Computed values

* Ge(100)-(2×1), with one H on each dimer atom, etch step (*Ge)2GeBr2 → the surface without it + GeBr2(g) (GeBr2 leaving; once the site has reacted with 1 HBr), 1.28 nm² cell: r2SCAN+rVV10 zero-point correction to the reaction energy (to the separated products) -0.06 eV
* H-containing amorphous SiBCN (8 at.% H, simulated as Si28B24N54C8H10), reaction B-C + CH3OH → B-OCH3 + H-C of one molecule with one B-C bond, single bond of length 1.64 Å chosen for a low saddle-point energy, nearest neighbours 1 N and 2 C for the attacked B, 2 B and 2 Si for the leaving C, angles to the bond at the latter 91°, 117° and 121°: r2SCAN+rVV10 (remark: the glass is a bond-switching model; this glass's gap and easiest reactions may be those of defects; the molecule splits at another bond first) zero-point correction to the reaction energy (from the free gas and the empty glass) 0.13 eV
* silicon-rich hydrogenated amorphous silicon nitride (SiN:H) with 13% H (modelled as Si52N56H16), reaction Si-N + HCl → Si-Cl + H-N of one molecule with one Si-N bond, at one 1.76 Å bond picked for a low transition state, with the attacked Si bonded to 3 N and 1 Si, and the leaving N to 3 Si at angles of 106° and 117° to the bond: r2SCAN+rVV10 (remark: the glass is a bond-switching model; the attacked bond doesn't fully break) zero-point correction to the reaction energy (from the free gas and the empty glass) 0.17 eV
* hydrogen-passivated (2×1) reconstruction of the germanium (001) surface, outside the reaction site, reaction H* + Br* → HBr(g) (recombinative desorption) at neighbouring atoms of two dimers in one row (Ge-H and Sn-Br), 2.56 nm² simulation cell: r2SCAN+rVV10 zero-point correction to the reaction energy (to the separated products) -0.07 eV
* hydroxylated monoclinic HfO2 (001) with a bridging OH density of 7.6 nm⁻², reaction O-H* + O-GaMe2* → (O)2GaMe* + CH4 (later ligand exchange; following O-H* + GaMe3 → O-GaMe2* + CH4; the grafted Ga is bonded to two O of the surface), computational cell spanning 1.06 nm^2: r2SCAN+rVV10 (remark: may be largely strain) zero-point correction to the reaction energy (to the separated products) -0.03 eV
* Ta3N5 (amorphous), reaction Ta-N + CH3OH → Ta-OCH3 + H-N of one molecule with one Ta-N bond, single reaction site chosen for low E_product, 1.91 Å bond, first shell of attacked Ta: 6 N, of leaving N: 3 Ta, θ at N = 95° and 112° relative to the bond: r2SCAN+rVV10 (remark: a learned potential made the glass; other bonds change too; the molecule falls apart with no barrier; the attacked bond doesn't fully break) zero-point correction to the reaction energy (from the free gas and the empty glass) 0.13 eV
* H/Si(111) at a coverage of one H on every top-layer Si atom, etch step (*Si)Ge(OH)3 + H(g) → *Si• + GeH(OH)3(g) (H• breaking the last Ge-Si back bond, from the Ge side), lateral cell size: 1.15 nm²: r2SCAN+rVV10 zero-point correction to the reaction energy (from the separated reactants to the separated products) 0.19 eV
* unpassivated Ta(110) surface, reaction SiH4 → SiH3* + H* (dissociative adsorption), 1.23 nm² simulation cell: r2SCAN+rVV10 (remark: other bonds change too) zero-point correction to the reaction energy (from the separated reactants to the product) -0.05 eV